{"formula": "Fe4Cr3 (1 0 0) surface", "sg": "C2/m, no. 12", "case": "film 12.4 angstroms in thickness", "xc": "DFT-PBEsol", "remark": "doubtful", "surface energy σ [J m⁻²]": 3.7}